DFT results

| crystal | case | method | remark | result |
|---|---|---|---|---|
| amorphous Si3N4 with 4.3 NH2 and 4.3 NH per nm², carrying the product of Mo(C6H6)2 → Mo(C6H6)* + C6H6 | reaction Mo(C6H6)* + H2 → Mo(H2)* + C6H6 (with the co-reactant's H-H bond parted), 1.16 nm² cell | r²SCAN+rVV10 | not checked against measurements; its edge-sharing tetrahedra may be unusually reactive; one patch of a glass that a learned potential made; the precursor's own reaction is doubtful; the slab has a lower form | reaction energy including product desorption, relative to the separated reactants 2.41 eV |
| dissociation of adsorbed HCN into adsorbed CH and N on Co(0001) | - | r²SCAN+rVV10//rev-vdW-DF2 | not checked against measurements | reaction energy with each species adsorbed separately 0.79 eV |
| the reaction Ru(CO)2* → Ru(CO)* + CO* on Ru(10-11) | - | optB88-vdW//rev-vdW-DF2 | this method puts whole depositions too far uphill | reaction energy with each species adsorbed separately -0.06 eV |
| Si(111) with a single hydrogen atom chemisorbed on each first-layer silicon atom | etch step (*Si)3SiH + I(g) → (*Si)3Si• + HI(g) (I• taking H), 1.15 nm² cell | HSE06-D3(BJ)//r²SCAN+rVV10 with a ωB97M-V cluster correction | not checked against measurements; the product is barely a minimum; without the halogen atom's spin-orbit coupling | reaction energy from separated reactants to adsorbed products 0.00 eV |
| bond cleavage in adsorbed SiCl2N(C(CH3)(NCH(CH3)2))(CH(CH3)2) yielding the adsorbates iPr-amd and SiCl2 on silicon-terminated CoSi2(111) | iPr-amd: N,N'-diisopropylacetamidinate | r²SCAN+rVV10//rev-vdW-DF2 | not checked against measurements | reaction energy with each species adsorbed separately -0.15 eV |
| CH3OH(a) → CH2OH(a) + H(a) on the (110) face of CsCl-prototype RuSi terminated by both Ru and Si | - | rev-vdW-DF2 | not checked against measurements | reaction energy with each species adsorbed separately 0.52 eV |
| methyl-terminated OSG (SiCOH) with Me/Si ≈ 0.67 (Si27C18O45H54 cell) | reaction Si-O + NH3 → Si-NH2 + H-O of one molecule with one Si-O bond, lowest found in a search over such bonds | rev-vdW-DF2 on r²SCAN+rVV10 geometries | the same calculation in r2SCAN+rVV10 missed its lab check on reaction energies; the glass is a bond-switching model | energy of reaction from the separated gas molecule and glass, negative when energetically favored 0.00 eV |
| CH3CH(CH3)NCHCH* → CH3C(CH3)NCHCH* + H* on the Si-terminated NiSi2(111) surface | - | r²SCAN+rVV10//rev-vdW-DF2 | not checked against measurements | reaction energy with each species adsorbed separately 0.69 eV |
| W(110) (clean surface) | reaction Mo(NMe2)4 → C8H23MoN4* + H* (by C-H scission; Mo(NMe2)4 = tetrakis(dimethylamido)molybdenum), 1.13 nm² cell | RPBE//r²SCAN+rVV10 | not checked against measurements; other bonds change too | ΔE, separated reactants → adsorbed products -1.70 eV |
| reaction CH3C* → CH3* + C* on Si-terminated C54-TiSi2(111) | - | optB88-vdW//rev-vdW-DF2 | not checked against measurements; the surface itself rearranges | reaction energy with each species adsorbed separately -0.10 eV |
| α-cristobalite SiO2(101) surface with 4.9 single silanols/nm² | etch step (*CH2)SiF2(CH3) + HF(g) + NH3(g) → *CH3 + NH3(g) + SiF3(CH3)(g) (HF breaking the last Si-C back bond, with NH3 as the proton's relay), 1.63 nm² cell | RPBE//r²SCAN+rVV10 | not checked against measurements | energy of reaction for infinitely separated reactants and products -1.48 eV; reaction energy from separated reactants to adsorbed products -1.68 eV; product desorption energy (total for both gas molecules) 0.20 eV |
| surface reaction CH2CC_ads → CHCC_ads + H_ads on NiAl(110), Al/Ni termination | - | RPBE//rev-vdW-DF2 | not checked against measurements | reaction energy with each species adsorbed separately 0.54 eV |
| Al(CH3CH(CH2)CH3)_ads + H_ads → Al_ads + CH3CH(CH3)CH3_ads on a RhAl(110) slab with a mixed Al/Rh top layer | - | RPBE//rev-vdW-DF2 | this method puts whole depositions too far uphill | reaction energy with each species adsorbed separately 0.67 eV |
| otherwise H-covered Si(001)-2×1 | reaction Ge2H5* → GeH* + GeH4(g) (elimination from an adsorbed fragment; the group's GeH3 leaves with one of its own H atoms) at the two atoms of one dimer (Ge-Ge2H5 and Ge-H), 2.36 nm² cell | HSE06-D3(BJ)//r²SCAN+rVV10 | not checked against measurements | ΔE_rxn (separated products) 1.67 eV; ΔE(ads. products), pre-desorption reaction energy 1.34 eV; desorption energy of the gaseous product 0.33 eV |
| elementary step SiF4* + * → SiF3* + F* on tetragonal MoSi2(112) with Si termination | - | r²SCAN+rVV10//rev-vdW-DF2 | not checked against measurements | reaction energy with each species adsorbed separately -1.02 eV |
| the reaction CNH2* → CNH* + H* on Mo(111) | - | optB88-vdW//rev-vdW-DF2 | not checked against measurements | reaction energy with each species adsorbed separately -0.41 eV |